Computed values

Al6Pt4RhIr in I4/mmm / HISS / calculated band gap: 0.0 eV
AuLuSSe in R-3m / WC / electron effective mass: 0.19 electron masses
PdInO2 in R-3m / PBEsol+DMFT / largest lasting moment of a d shell in the paramagnet: 0.135 μB / largest instantaneous moment of a d shell: 0.894 μB / mass enhancement of the quasiparticles: 1.497
SnGe3Si8 in P3m1 / HISS+SOC / calculated band gap: 0.6 eV
aluminum sulfide (Al2S3) in Pbcn / HSE / lowest optical phonon at the zone centre (negative if imaginary): 124.7 cm⁻¹
NbTa3AsN3 in Cm / r²SCAN / formation energy: -0.8 eV per atom
InAl3As2Sb2 in R3m / GGA-PBEsol (remark: without LO-TO splitting) / highest zone-center phonon: 355 cm⁻¹
MgKBO3 in C2/c / GGA-PBEsol / electron effective mass: 0.48 electron masses